DFT results

BEEF-vdW gives Fe5Ni6Al (Immm, #71) a DOS within ~0.4 eV of EF of 0.739 states/eV per atom, a spin polarization near EF of -42.73 % and a largest atomic spin magnetic moment of 2.650 μ_B.
BEEF-vdW predicts that Co4Si (I4/m) (spins parallel) has a DOS within ~0.4 eV of EF of 1.240 states/eV per atom, a spin polarization near EF of -53.83 % and a largest atomic spin magnetic moment of 1.241 μ_B.
HSE06 gives Nb2Mo5W5 (P2/c, #13) (+1% biaxial strain parallel to (001), zero out-of-plane strain) a DOS within ~0.4 eV of EF of 0.373 states/eV per atom, a strain energy of 6.694 meV atom⁻¹ and an average in-plane stress (tensile positive) of 6.586 GPa.
SOGGA predicts that NiGaSe2 (Fdd2, #43) has a DOS within ~0.4 eV of EF of 0.700 states/eV per atom.
rVV10 predicts that Hf2TaVS8 (P3m1, #156) (using the Hf2TaZrS8 cell parameters) (remark: doubtful) has a DOS within ~0.4 eV of EF of 0.417 states/eV per atom.
SOGGA predicts that Mn4P3 (C2/m, #12) (at 12 GPa) has a DOS within ~0.4 eV of EF of 0.826 states/eV per atom, a spin polarization near EF of -10.43 % and a largest atomic spin magnetic moment of 2.169 μ_B.
OFR2 predicts that SbNiO3 (Pnma) (remark: not the ground state) has a DOS within ~0.4 eV of EF of 0.331 states/eV per atom, a spin polarization near EF of 2.24 % and a largest atomic spin magnetic moment of 1.535 μ_B.
r2SCAN predicts that Pd5AuSn3 (P63/mcm) (at 2.5 GPa) has a DOS within ~0.4 eV of EF of 0.310 states/eV per atom.
TASK predicts that InAl3As4 (P2/c) has a DOS within ~0.4 eV of EF of 0.323 states/eV per atom.
OFR2 predicts that AgSnBi (P-43m, #215) has a DOS within ~0.4 eV of EF of 0.528 states/eV per atom.
BLYP gives Zn6Te5Se (C2/m, #12) a DOS within ~0.4 eV of EF of 0.445 states/eV per atom.
rVV10+SOC gives Fe3PbTe2 (P63/mmc, #194) a DOS within ~0.4 eV of EF of 0.828 states/eV per atom, a largest atomic spin magnetic moment of 2.643 μ_B and a magnitude of the largest atomic orbital magnetic moment of 0.109 μ_B.
HSE06 predicts that UCu2Si2 (I4/mmm, #139) (remark: doubtful: the average over energy may be far from the value at the Fermi level itself, and can even change the other way) has a DOS within ~0.4 eV of EF of 0.331 states/eV per atom.
PBEsol gives Ti5Ga6 (Cmmm, #65) a DOS within ~0.4 eV of EF of 0.669 states/eV per atom.
vdW-DF-cx gives Ta3ReS6Se2 (Imm2, #44) a DOS within ~0.4 eV of EF of 0.360 states/eV per atom.
revTPSS gives Sn3Ge2Pb7 (P3m1) a DOS within ~0.4 eV of EF of 0.250 states/eV per atom.
TM gives PdSiTe (Pca21, #29) (+1% isotropic strain within the (100) plane) (remark: doubtful: the average over energy may be far from the value at the Fermi level itself, and can even change the other way) a DOS within ~0.4 eV of EF of 0.221 states/eV per atom.
HSE06 gives WRu6Ti5 (Cmmm, #65) a DOS within ~0.4 eV of EF of 0.361 states/eV per atom.
WC gives Sc5Sn3 (P63/mcm, #193) a DOS within ~0.4 eV of EF of 0.794 states/eV per atom.
r2SCAN predicts that Ti6Co5Ir (Immm, #71) (+2% uniaxial strain parallel to [010]) has a DOS within ~0.4 eV of EF of 0.643 states/eV per atom, a spin polarization near EF of 64.72 %, a largest atomic spin magnetic moment of 1.478 μ_B, a strain energy of 3.453 meV atom⁻¹ and a uniaxial stress (tension positive) of 4.060 GPa.
OFR2 predicts that TaNb2Mo13 (P4/mmm, #123) (remark: doubtful) has a DOS within ~0.4 eV of EF of 0.485 states/eV per atom.
r2SCAN predicts that Nb11Cr (Cmmm, #65) has a DOS within ~0.4 eV of EF of 1.309 states/eV per atom, a GH of 19.93 GPa, an isotropic Young's modulus in the Voigt–Reuss–Hill (VRH) scheme of 57.63 GPa, a Poisson's ratio (Hill) of 0.446, a polycrystalline longitudinal elastic wave velocity vl of 4.906 km s⁻¹ and an isotropic aggregate VS of 1.530 km s⁻¹.
LDA predicts that In4Al2N3As3 (P3m1, #156) has a DOS within ~0.4 eV of EF of 0.121 states/eV per atom.
PBEsol gives Co2O3 (Ia-3, #206) (using the Mn2O3 cell parameters) a DOS within ~0.4 eV of EF of 0.952 states/eV per atom, a spin polarization near EF of -52.08 % and a largest atomic spin magnetic moment of 1.612 μ_B.